DFT results

Within r2SCAN+rVV10+SOC, Ti_Mo with an adjacent Se vacancy in freestanding single-layer 2H-MoSe2 (remark: such values missed their lab check) is found to have a charge-state transition level (2-/-) referenced to the VBM of 1.45 eV, a charge-state transition level (2-/-) under the CBM of 0.01 eV and an ε(-1/-2) vs. vacuum of -4.03 eV.
Within optB88-vdW//r2SCAN+rVV10, the reaction Ru(EtCp)(dmpd) → Ru(dmpd)* + EtCp* (Ru(EtCp)(dmpd) = (2,4-dimethylpentadienyl)(ethylcyclopentadienyl)ruthenium) on clean TiN(100) (surface cell area 1.16 nm²) (remark: not checked against measurements) is found to have a reaction energy to the adsorbed products, relative to the separated reactants of -0.93 eV.